crystal, space group, measured, theory, remark, result
C4H9NaO7, P-1, -, r²SCAN and r²SCAN+rVV10, -, electronic permittivity 2.33; ionic permittivity 1.82; refractive index 1.52; birefringence 0.226; reflectance below the gap 0.043; electronic polarisability 13.9 Å³ per formula unit
MgHfIrAl, F-43m, -, DFT (r2SCAN), -, electronic permittivity 16.4; ionic permittivity 16.8; refractive index 4.05; birefringence 0.000; reflectance below the gap 0.365; electronic polarisability 13.0 Å³ per formula unit
manganese fluoride (MnF5), Pnma, -, r²SCAN+U+rVV10 and HSE06, has imaginary modes, electronic permittivity 2.79; refractive index 1.67; birefringence 0.121; reflectance below the gap 0.063; electronic polarisability 6.92 Å³ per formula unit; highest polar longitudinal frequency 803 cm-1
strontium calcium chromium oxide (SrCaCr2O8), I-4m2, -, hybrid DFT (HSE06), -, electronic permittivity 3.15; refractive index 1.78; birefringence 0.103; reflectance below the gap 0.078; electronic polarisability 17.4 Å³ per formula unit
Sr3CaO4, Cmmm, -, DFT (r2SCAN), -, electronic permittivity 3.53; ionic permittivity 14.7; refractive index 1.88; birefringence 0.000; reflectance below the gap 0.093; electronic polarisability 14.3 Å³ per formula unit
cubic potassium cadmium fluoride, Pm-3m, KCdF3 (Pnma): refractive index = 1.46 (at 589 nm), DFT (r2SCAN), has imaginary modes, electronic permittivity 2.20; refractive index 1.48; birefringence 0.000; reflectance below the gap 0.038; electronic polarisability 5.75 Å³ per formula unit; highest polar longitudinal frequency 501 cm-1
barium praseodymium manganese sulfide (BaPr2MnS5), I4/mcm, -, r²SCAN and PBEsol+U, -, electronic permittivity 7.35; ionic permittivity 14.4; refractive index 2.71; birefringence 0.046; reflectance below the gap 0.212; electronic polarisability 35.5 Å³ per formula unit
Dy2O2(CN2), P-3m1, -, DFT (r2SCAN), -, electronic permittivity 3.83; ionic permittivity 6.97; refractive index 1.96; birefringence 0.289; reflectance below the gap 0.105; electronic polarisability 11.2 Å³ per formula unit
BaSrCaMgSi2O8, P3m1, -, hybrid DFT (HSE06), -, electronic permittivity 3.07; refractive index 1.75; birefringence 0.040; reflectance below the gap 0.075; electronic polarisability 17.4 Å³ per formula unit
B2CS, I-42d, -, hybrid DFT (HSE06), -, electronic permittivity 7.13; refractive index 2.67; birefringence 0.107; reflectance below the gap 0.207; electronic polarisability 5.66 Å³ per formula unit
SrIn2As2O7, R32, -, DFT (r2SCAN), has imaginary modes, electronic permittivity 3.12; refractive index 1.77; birefringence 0.099; reflectance below the gap 0.077; electronic polarisability 22.3 Å³ per formula unit; highest polar longitudinal frequency 891 cm-1
intermetallic CaMg2Bi2, P-3m1, -, hybrid DFT (HSE06), -, electronic permittivity 10.9; refractive index 3.31; birefringence 0.076; reflectance below the gap 0.287; electronic polarisability 27.2 Å³ per formula unit